First-principles data

compound  symmetry  case  theory  remark  result
N-incorporated SiO₂ on the polar surfaces of 4H-SiC  -  C atom (bonded to 2 H at 1.09 to 1.10 Å and 2 Si at 1.91 to 1.97 Å; bonded to the added H; 1.3 Å into the amorphous SiO2 from the interface at the Si face (0001) of 4H-SiC) at interstitial H (charge -1; 1.5 Å into the amorphous SiO2 from the interface at the Si face (0001) of 4H-SiC) in a stack  HSE06  one small model of the interface; includes a wider rearrangement of the stack; atoms move off their sites  ground-state intrinsic atomic orbital (IAO) charge on the carbon atom -0.91 e
aqueous cleavage of the Ge-Ge bond of Ge(OH)2-Ge on an edge of a ten-atom cage cut from germanium and capped with H, as on a (100) face (a cluster model of germanium) by F⁻  -  3 further explicit waters, etchant at 1 mol/L, associative path  B3LYP-D4/C-PCM  this method missed its lab check; ωB97M-V's barriers for Ge and SiGe are far above those from measured etch rates  increase in Gibbs energy at 25 °C across the pair of points setting the barrier in ωB97M-V 132.9 kJ/mol
interstitial O near the interface of amorphous HfO2 on amorphous InGaZnO4  -  0.8 Å into the amorphous InGaZnO4 from interface 2, bonded to 1 Hf + 1 In + 1 O at charge +1, bonded to 1 Ga + 2 Hf at charge -2  HSE06  one site in one model; one charge is only metastable; the glass itself may hold the carrier; includes a wider rearrangement of the stack; not converged with the cell's size; this method missed its lab check; includes rebonding  configuration-coordinate difference ΔQ between the 0 and -2 charge states 37.3 amu^½ Å
Mg-doped antipolar orthorhombic Pbca Hf₀.₂₅Zr₀.₇₅O₂ with 3.12% Mg on the cation sites and 1.56% charge-compensating O vacancies on the O sites  -  stress-free, one quasi-random Zr24Hf7MgO63 cell  LDA  not checked against measurements  theoretical band gap Eg (counting any defect levels) 3.65 eV
a-In–Ga–Zn–O with cation ratio In:Ga:Zn = 2:3:1  -  Ga atom (bonded to 5 O at 1.89 to 2.13 Å), defect-free, quenched sample 4  r2SCAN  such values missed their lab check; a learned potential made the glass  ⁷¹Ga QCC (C_Q) -11.2 MHz; EFG tensor asymmetry 0.63
bulk ZnTe (F-43m) in which N substitutes for 6.25% of the Te (N_N = 1.1×10²¹ cm⁻³)  -  periodic array of neutral dopants, at the undoped r2SCAN+rVV10 lattice, no spin-orbit coupling  LAK on r2SCAN geometries  not checked against measurements  impurity scattering potential for holes (rms matrix element times cell volume) at q = 0.73 Å⁻¹ and 0.23 eV from the valence band edge 74 eV Å³
HBr adsorbed on fluorinated MgO(111), with 13.1 bridging F per nm²  -  coverage 1.09 per nm², intact  r2SCAN+rVV10  not checked against measurements  Ead (negative values indicate attraction to the surface) -0.14 eV
titanium disilicide  Fddd  freestanding 1.24 nm (010) film, with a the shortest axis and c the longest, 18 atomic layers, both faces Si-terminated and cut 0.72 Å above the next Ti layer, with 4.9 H atoms/nm² adsorbed in an ordered layer on the top face  r2SCAN  -  Fermi-level DOS normalized per conductor atom 0.426 states/(eV atom)
O vacancy adjacent to the Ge(001)/GeO₂ interface in model 2  -  1.5 Å into the Ge from interface 1, total charge 0, reaction: Ge-Ge + H2O → Ge-OH + H-Ge  RPBE  one path at one site in one model; not checked against measurements  IS energy referenced to the separated reactants, neutral site and gas-phase H₂O 0.16 eV; transition-state energy relative to the isolated neutral site and gas-phase H₂O 2.35 eV
TS of the oxidative addition Pt(CH₃)₂(CO)₂(g) + CH₃OH(g) → PtH(CH₃O)(CH₃)₂(CO)₂(g)  -  singlet path  ωB97X-D3(BJ)  -  r_O–H (breaking bond) 1.51 Å; O–H Mayer BO (bond being broken) 0.30; forming Pt–O bond length 2.15 Å; Mayer bond order of the forming Pt-O bond 0.45; forming Pt–H bond length 1.63 Å; Mayer bond order of the forming Pt-H bond 0.56
gas-phase dissociative ionization e⁻ + WO2(OMe)2 → WO(OMe)2⁺ + O + 2 e⁻  -  -  CCSD(T)//ωB97X-D3(BJ)  not checked against measurements  thermochemical threshold Eth(0 K) 14.17 eV
clean Si₀.₇₅Ge₀.₂₅(001)-(2×1) surface, pseudomorphically strained to Si (−1.0% strain)  -  reaction Te (adatom) + Si (top layer) → Te (top layer) + Si (adatom) (an adatom's exchange into the top layer), 2.36 nm² cell  HSE06-D3(BJ)//r2SCAN+rVV10  not checked against measurements; a bare dimer is flat rather than buckled in some state; one random arrangement of the alloy  activation barrier, largest rise from a minimum to a saddle 2.01 eV; back-reaction barrier (largest minimum-to-saddle climb) 1.15 eV
La-substituted polar orthorhombic HfO₂ with La on 12.5% of cation sites and 3.12% of the O sites vacant to compensate it  -  (001) film at +2% biaxial strain, one quasi-random Hf28La4O62 cell  PBEsol  not checked against measurements; the polar phase is strongly distorted  theoretical band gap Eg (counting any defect levels) 3.81 eV
baddeleyite (zirconium oxide)  -  O self-interstitial (Oᵢ), net spin 0 μB at charge +2 and 1 μB at charge +1  HSE06 + one-dimensional multiphonon theory  a lower electronic state was found; one charge is never the lowest (negative U); the carrier changes its orbital on the way; the host also self-traps holes; such values missed their lab check badly, and real capture can be far faster  direct multiphonon hole capture cross-section at 300 K, charge state +1 4.1e-19 cm²; direct multiphonon hole capture cross-section at 150 K, charge state +1 3.6e-21 cm²; direct multiphonon hole capture cross-section at 450 K, charge state +1 3.8e-18 cm²; Cp (300 K, direct multiphonon capture, defect charge q = +1 before capture) 2.6e-12 cm³/s; activation energy of the hole capture cross section near 300 K for charge state +1 0.16 eV
bare (010)-oriented β-Ga₂O₃ surface  -  Si atom (in H5Si2; bonded to 2 H and Si, and to O of the surface) of reacted Si2H6 (split into H5Si2 (on O) and H (on Ga)), coverage 0.73 per nm²  r2SCAN on r2SCAN+rVV10 geometries  the surface is metastable, as it has a lower form; other products may be lower  ground-state QTAIM charge of Si 2.27 e; Si Bader charge (core-hole state, incl. hole charge) 1.30 e; increase in the adsorbate's Bader electron population with the core hole (an overestimate of the charge transfer) 0.34
gallium(III) nitride  -  Li–F complex (Li_Ga–Fᵢ), net spin 0 μB at charge -1 and 1 μB at charge -2  HSE06  a lower electronic state was found; one vibration describes it poorly; from an extrapolated curve; such barriers missed their lab check, and real ones can be far lower  Marcus barrier for conduction-band electron capture by the -1 charge state 0.35 eV; nonradiative hole capture barrier in the Marcus approximation, charge state -2 before capture 0.08 eV